Calculated properties

Crystal  Space group  Functional  Remark  Onset of direct absorption at 1 per μm [eV]  Computed onset above band gap [eV]  Onset of direct absorption at 10 per μm [eV]  Direct absorption at 589 nm [per μm]  Efficiency of an ideal solar cell 0.5 μm thick by direct absorption [%]
Rb₅ClF₄  C2/m  r2SCAN+rVV10 shifted to the HSE06 gap  -  6.89  0.35  8.03  0.00  0.0
Rb3Ce2BiTe6  C2/m  r2SCAN+rVV10 shifted to the HSE06 gap  -  4.00  1.29  4.27  0.00  1.2
Co₂CdF₆  P3̄1m  r2SCAN+U shifted to the HSE06 gap  -  4.93  0.94  6.91  0.00  0.0
PaFrB₂O₆  Pmn2₁  r2SCAN shifted to the HSE06 gap with spin–orbit coupling  -  5.26  0.40  5.98  0.00  0.0
BaLa4Cu5O12  P4/m  r2SCAN shifted to the HSE06 gap  -  3.21  0.45  3.26  0.00  2.5
C₄H₁₂CaO₁₀  P1̄  r2SCAN+rVV10 shifted to the HSE06 gap  -  6.34  0.20  6.39  0.00  0.0
AgBaPS₄  I4̄  r2SCAN+rVV10 shifted to the HSE06 gap  -  3.37  0.02  3.88  0.00  1.8
Mg₂TeS  I4̄2d  r2SCAN+rVV10 shifted to the HSE06 gap  -  3.55  0.14  4.27  0.00  1.2
Cd₃MgCl₈  R3̄m  r2SCAN+rVV10 shifted to the HSE06 gap  -  5.35  0.25  6.05  0.00  0.0
PbCsAsBr₆  P312  r2SCAN+rVV10 shifted to the HSE06 gap  -  3.72  0.12  3.88  0.00  0.5
TiF₄  C2/c  r2SCAN+rVV10 shifted to the HSE06 gap  -  7.30  0.05  7.40  0.00  0.0
C₁₃H₁₆O₄S₂  P2₁  r2SCAN+rVV10 shifted to the HSE06 gap  -  5.37  0.01  5.37  0.00  0.0
ZrBeLi₆F₁₂  I4₁/amd  r2SCAN shifted to the HSE06 gap  -  8.78  0.04  9.08  0.00  0.0
LiTmIn2Cl6  P21/c  r2SCAN+rVV10 shifted to the HSE06 gap  4f levels left out  4.32  0.06  4.61  0.00  0.0
Cs2Li2PbBr6  C2/m  r2SCAN+rVV10 shifted to the HSE06 gap  -  4.67  0.26  4.81  0.00  0.0
Y2MgNiO6  P21/c  r2SCAN+U shifted to the HSE06 gap  -  3.22  0.22  3.33  0.00  2.5
Na₃CmI₆  C2  r2SCAN+rVV10 shifted to the HSE06 gap  -  4.38  0.29  4.58  0.00  0.0
BeRb₃Cl₅  I4/mcm  r2SCAN+rVV10 shifted to the HSE06 gap  -  6.78  0.16  7.87  0.00  0.0
hexagonal InFeO₃  -  r2SCAN+U shifted to the HSE06 gap  -  3.17  0.10  4.12  0.00  2.9
ZnGdFrSe₃  Cmcm  r2SCAN+rVV10 shifted to the HSE06 gap  -  3.16  0.16  3.47  0.00  3.1
C₁₀H₈CdClN₃O₂  P1̄  r2SCAN+rVV10 shifted to the HSE06 gap  -  3.98  0.18  3.99  0.00  0.0
Al₆NaRb₂F₂₁  C2  r2SCAN shifted to the HSE06 gap  -  9.81  0.24  10.90  0.00  0.0
K4TlCl5  I4/m  r2SCAN shifted to the HSE06 gap with spin–orbit coupling  -  4.43  0.00  4.43  0.00  0.0
CaBiO3  R3  r2SCAN shifted to the HSE06 gap  -  3.02  0.20  3.02  0.00  2.1
Al₂MgTe₂Se₂  P1  r2SCAN+rVV10 shifted to the HSE06 gap  -  3.43  0.36  3.75  0.00  1.6
AlPdNaF₆  P3̄1c  r2SCAN shifted to the HSE06 gap  -  4.66  0.46  6.42  0.00  0.0
Na₂FeH₂P₂O₆  Pnma  r2SCAN+U shifted to the HSE06 gap  -  5.70  1.59  6.58  0.00  0.0
PdCdNa₂F₆  P2₁/c  r2SCAN shifted to the HSE06 gap  -  3.88  0.01  5.67  0.00  0.1
UK₂GeO₆  P4₂/m  r2SCAN shifted to the HSE06 gap  -  4.47  0.16  5.08  0.00  0.0
C₈H₈FNO  Cc  r2SCAN+rVV10 shifted to the HSE06 gap  -  4.54  0.52  4.58  0.00  0.0
Sillén-type BiBaO₂Br  -  r2SCAN shifted to the HSE06 gap with spin–orbit coupling  -  4.38  0.48  4.63  0.00  0.0
ThK₅F₉  Cmc2₁  r2SCAN shifted to the HSE06 gap  -  8.39  0.19  9.21  0.00  0.0